First-principles data

Arsenic substituting for titanium in B11 AuTi (1 out of 16) was studied in r²SCAN+rVV10+SOC, where its DOS within ~0.4 eV of E$_{F}$ equals 0.534 states/eV per atom. the Ta-W-Co-Ru compound Ta$_{10}$W$_{8}$CoRu (I4/mmm) was studied in vdW-DF2, where its DOS within ~0.4 eV of E$_{F}$ equals 0.655 states/eV per atom. A neutral vacant titanium site (site 2 of 5) in Ti-Pt-In compound Ti$_{12}$PtIn$_{3}$ (P4/mmm) (32 atoms per supercell) was studied in HSE06, where its DOS within ~0.4 eV of E$_{F}$ equals 0.821 states/eV per atom. Within HSE06, a neutral Al vacancy (site 2 of 2) in ZnAl2Se3Te (P1) (35-atom cell) is found to have a mean outward relaxation of the nearest neighbours around the defect of -0.154 Å and a largest displacement magnitude among host-lattice atoms of 1.023 Å. Within PBEsol, nickel tantalum oxide (NiTaO$_{4}$) (I4$_{1}$md) is found to have an elastic Debye temperature θ$_{D}$ of 507.7 K. A two-dimensional (2D) nanosheet of vanadium disulfide (VS$_{2}$) (Cmce) (N = 2 layers) was studied in rev-vdW-DF2, where its net spin moment equals 0.3 μB/atom. WTl$_{2}$Cl$_{4}$Br$_{2}$ (C2/m) was studied in r²SCAN, where its atomic volume equals 28 A^3/atom. Hf substituting for Ta in Ta2RhAl3 (P63/mmc) (1 in 12) was studied in LDA, where its DOS within ~0.4 eV of E$_{F}$ equals 0.630 states/eV per atom. Within PET-MAD-S 1.6 (machine-learned potential), MgCdHg4S6 (Cm) is found to have a heat of formation of -0.6 eV atom⁻¹. Ge2Si9C (Cm) was studied in r²SCAN, where its calculated max. energy gap near E$_{F}$ equals 0.585 eV and its calculated highest occupied to lowest unoccupied eigenvalue gap equals 0.585 eV. Within GAM, the (100) surface of Cs2SnBr4I2 (I4/mmm) (7.9 Å film) (remark: doubtful: it includes the strain energy of another functional's geometry) is found to have a surface energy per unit area of 0.1 J/m^2. Neutral hydrogen at an interstitial site in titanium iridium germanide (TiIrGe) (Pnma) (24-atom simulation cell, with respect to the elemental phases) was studied in SevenNet-0 (machine-learned potential), where its defect formation energy equals 0.0 eV. Within r²SCAN, a neutral Tl vacancy in SmTl (Pm-3m) (32-atom cell) is found to have a DOS within ~0.4 eV of E$_{F}$ of 2.611 states/eV per atom, a spin polarization ratio near the Fermi energy of 78.90 % and a max. atomic spin moment m$_{s}$ of 5.761 Bohr magnetons. Within PBEsol, a (11$\bar{2}$0)-oriented surface of Co-Pt-Ni-Al compound CoPtNiAl (R3m) (t$_{film}$ = 5.4 Å) is found to have a ⟨d$_{NN}$⟩ of 2.385 Å, a slab thickness d between the centres of the outermost atoms of 4.375 Å and a shortest interatomic distance of 2.309 Å. Within HSE06+D3, a sheet of HgSe (Pnma) (2 layers) is found to have a ⟨d$_{NN}$⟩ of 2.563 Å, a thickness t measured between outermost atomic centres of 7.131 Å and an average interlayer distance d of 4.445 Å. As substituting for Al (5-fold site) in Al2SiO5 (Pnnm) (1 in 16) was studied in HSE06, where its lattice parameter a equals 7.869 Å, its b-axis length equals 7.952 Å, its c equals 5.578 Å, its average nearest-neighbor distance at the 5-coordinate dopant site equals 2.022 Å and its ΔV$_{atom}$/V$_{atom}$ equals 2.136 %.